Calculated properties

r²SCAN run on P substituting for Ru at the Σ5 (310)[001] symmetric tilt grain boundary in CsCl-type RuAl, substituting on the most open Ru site, one solute atom per 0.84 nm² (remark: not checked against measurements) finished: solute binding energy relative to a substitutional site in bulk RuAl, negative if bound = -2.39 eV
r²SCAN run on S substituting for Al at the coincidence interface of RuAl(110) with Ta-terminated WC-type TaN(0001), substituting for Al 3.4 Å from the interface plane, one solute atom per 1.51 nm², matched at 6:10 surface cells, rotated by 24.7°, TaN strained by 1.6% and -0.5% (remark: not checked against measurements; an idealized interface, with no sites tried inside the TaN) finished: solute binding energy relative to a substitutional site in bulk RuAl, negative if bound = 0.16 eV
r²SCAN run on Cl substituting for Al at the coincidence interface of RuAl(110) with Ti(0001), substituting for Al 0.6 Å from the interface plane, one solute atom per 1.26 nm², matched at 10:18 surface cells, rotated by 5.3°, Ti strained by -2.2% and -4.2% (remark: not checked against measurements; an idealized interface, with no sites tried inside the Ti) finished: solute binding energy relative to a substitutional site in bulk RuAl, negative if bound = -1.18 eV
r²SCAN run on S substituting for Ru at the metastable form of the coincidence interface of RuAl(110) with O-terminated α-quartz SiO2(0001), solute replacing Ru, d = 0.6 Å from the interface plane, solute density 1/1.26 nm⁻², coincidence cell 10:6, twist 0°, ε(SiO2) = 1.1%, -1% (remark: not checked against measurements; an idealized interface, with no sites tried inside the SiO2; the partner has distorted; the clean interface may be only metastable; a lower, rearranged form isn't counted; the host has moments that may be an artifact; the interface was relaxed in a higher electronic state) finished: solute binding energy relative to a substitutional site in bulk RuAl, negative if bound = -3.55 eV